Computed values

With DFT-LDA, we obtain for a (0001) film of Mn2Ga2Si (about 10 Å thick (on the ordered crystal's own axes), with Al for the outermost Ga) a magnetic moment of 0.74 Bohr magnetons per atom.

With GGA-PBEsol, we obtain for the (100) facet of Ga3CuBa (#107) (6.6 Å thick layer) a surface energy of 0.89 J/m^2.

With GGA-PBEsol, we obtain for Pd substituting for Ag in BaAgIn6 (P4/mmm) (1 in 4) a DOS near E_F (about ±0.4 eV) of 0.340 states/eV per atom.

With vdW-DF-cx, we obtain for Zn2AgSc (#225) (remark: doubtful: it includes the strain energy of another functional's geometry) an E_form of -0.31 eV/atom.